First-principles data

1. Ta2NbSi6 (C222), at 5 GPa: DFT (PBEsol) DOS(EF) 0.353 states/eV per atom
2. MnP-type NiSi: DFT (r2SCAN) DOS(EF) 0.261 states/eV per atom
3. Ag2O (P-3m1), fixed Ag2F cell: DFT (r2SCAN) DOS(EF) 1.039 states/eV per atom, average Fermi velocity 2.082 10⁵ m/s
4. Ti2Se3Te (P3m1): PBE+rVV10L DOS(EF) 0.458 states/eV per atom